Compound & Space group & Case & Method & Calculated widest DOS gap near the Fermi level E$_{F}$ [eV] & Calculated E$_{LUMO}$ − E$_{HOMO}$ [eV] & measured \\
\hline
wurtzite CdS & P6$_{3}$mc, #186 & Se on the S site, 1 out of 18 & PBE0@PBE & 2.926 & 2.926 & undoped CdS (P63mc): band gap = 2.5 eV (298 K) \\